Computed values

formula  system  method  integrated spin magnetization in the atom's Voronoi volume [electrons]
silicon-I  Ru interstitial defect, charge 0, spin 1, about Td symmetry, nucleus: Si with 4 Si at 2.35 to 2.36 Å, 5.93 Å from the atom with the most spin, mean of 12 alike  PBEsol on HSE06 geometries  0.008